{"compound": "amorphous SiO2 surface with an OH density of 4.1 nm⁻²", "system": "reaction iPrOH → OiPr* + H* (by O-H scission, opening one of the surface's Si-O bonds; iPrOH = isopropanol), 1.45 nm² cell", "method": "ωB97M-V//r2SCAN+rVV10", "remark": "r2SCAN+rVV10 missed its lab check on barriers; a higher saddle may lie on the way; a lower path may exist; one patch of a glass that a learned potential made; the slab has a lower form", "activation barrier (from the adsorbed state) [eV]": 1.48, "transition-state energy (relative to the separated reactants) [eV]": 0.42}
{"compound": "H-terminated Si(111) with one H per top-layer Si atom", "system": "etch step (*Si)3SiCl + Cl2(g) → (*Si)2SiCl2 + *SiCl (Cl2 breaking the Si-Si back bond), 1.15 nm² cell", "method": "HSE06-D3(BJ)//r2SCAN+rVV10 with a ωB97M-V cluster correction", "remark": "r2SCAN+rVV10 missed its lab check on barriers; a lower path may exist", "activation barrier (from the adsorbed state) [eV]": 1.49, "transition-state energy (relative to the separated reactants) [eV]": 1.25, "overall barrier (largest rise from any state to a later one) [eV]": 1.49}